{"compound": "Cu7Mn", "space_group": "C2/m", "method": "r²SCAN", "density [g/cm³]": 8.76, "energy above competing phases [meV/atom]": 12, "cohesive energy [eV/atom]": 3.82, "states at Fermi level [per eV per atom]": 0.34}
{"compound": "ZnCd2O3", "space_group": "Imm2", "method": "r²SCAN", "density [g/cm³]": 6.40, "energy above competing phases [meV/atom]": 77, "cohesive energy [eV/atom]": 3.33}
{"compound": "IrOs2Re4", "space_group": "P2_1/m", "method": "r²SCAN", "density [g/cm³]": 21.76, "energy above competing phases [meV/atom]": 16, "cohesive energy [eV/atom]": 7.81, "states at Fermi level [per eV per atom]": 0.58}
{"compound": "W3AlO8", "space_group": "P-1", "method": "r2SCAN+U", "density [g/cm³]": 9.15, "energy above competing phases [meV/atom]": 55}